Computed values

YMgCu (P-62m); DFT-r2SCAN; density ρ: 4.60 g cm⁻³; energy of cohesion: 3.46 eV/atom; DOS at the Fermi level: 0.774 per eV per atom
Ba<sub>2</sub>Pb(PO<sub>4</sub>)<sub>2</sub> (R-3m); DFT-HSE06; calculated band gap: 5.76 eV
francium yttrium actinium sulfide Fr<sub>2</sub>YAcS<sub>4</sub> (R-3m); DFT-r2SCAN; net magnetic moment μ: 0.00 μ_B/atom
intermetallic TiRe<sub>2</sub>Al (Fm-3m); DFT-r2SCAN; net magnetic moment μ: 0.00 μ_B/atom
barium copper phosphide BaCu<sub>2</sub>P<sub>2</sub> (I4/mmm), wavelength: 800, thickness: 10; PBEsol, from the optical spectrum; free-carrier plasma energy: 4.62 eV
Mg<sub>2</sub>InSbO<sub>6</sub> (R3); DFT-r2SCAN; electron DOS mass: 0.33 m0; electron effective mass in the lightest direction: 0.33 m0; electron effective mass in the heaviest direction: 0.34 m0; energy of the next band above the CBM at the same k-point, relative to the CBM: 3.97 eV; m*<sub>DOS</sub>,h: 13.32 m0; hole effective mass in the lightest direction: 3.01 m0
hexagonal La3CuSnSe7 (P6_3, hexagonal); DFT-r2SCAN; calculated minimum direct energy gap: 1.61 eV
NbSiSb (P4/nmm), element: Sb; PBEsol, harmonic; one-dimensional root mean square displacement of antimony atoms at 298 K (PBEsol): 0.061 Å
arsenic sulfoiodide (P2<sub>1</sub>/c); r2SCAN+rVV10; electron effective mass m*: 1.42 m0
dilithium hydrogen phosphate (Pmn2<sub>1</sub>), compare: mixture; DFT-PBEsol; V<sub>0</sub> (PBEsol): 9.86 Å³ per atom; E<sub>form</sub> at the PBEsol level: -2.155 eV/atom
intermetallic CaCd<sub>2</sub> (Imma); DFT-PBEsol; electrical resistivity of a square nanowire 8 nm wide at 300 K: 24.7 μΩ-cm
chalcopyrite zinc silicon phosphide, temperature: 300; self-consistent phonons (a learned potential corrected by r2SCAN, on DFT's structure as the potential relaxed it when warm); lowest static phonon frequency in the supercell at 300 K (SCPH, r2SCAN-corrected potential): 66 cm-1; SCPH static frequency of the lowest cell-doubling phonon at 300 K with an r2SCAN-corrected MLIP: 87 cm-1; static frequency of the lowest Γ-point optical phonon at 300 K from SCPH with an r2SCAN-corrected potential: 107 cm-1; static frequency of the lowest zone-center optical phonon, if polar, at 300 K (SCPH, r2SCAN-corrected potential): 107 cm-1; degree of anharmonicity at 300 K (SCPH, machine-learned potential corrected to r2SCAN): 0.18; V(300 K) from SCPH with an ML potential corrected to r²SCAN: 19.05 Å³ per atom